A Ge self-interstitial in zinc-blende SiGe (F-43m, #216) (ordered alloy, charge state +1, S = 1/2, approximately Cs symmetry) was studied in r²SCAN on HSE06 geometries (remark: this charge is never the stable one), where its summed spin population Σρ(Ge) equals 0.34 electrons and its summed spin population Σρ(Si) equals 0.66 electrons. Ge on Si's site next to N on O's site in alpha-quartz SiO2 (P3221) (charge +1, spin 1, about C1 symmetry) was studied in PBEsol on HSE06 geometries, where its summed spin population Σρ(Ge) equals 0.00 electrons, its summed spin population Σρ(N) equals 1.62 electrons, its summed spin population Σρ(O) equals 0.38 electrons and its summed spin population Σρ(Si) equals 0.00 electrons.